CoAl in Pm3̄m, No. 221, freestanding NW (wire axis ∥ [100], D = 0.96 nm), 18 atoms per repeat, as Al9Co9 | DFT-PBEsol | mean change in bond length on relaxing from the ideal cut: -0.7 % | largest distance between nuclei across the wire: 8.7 Å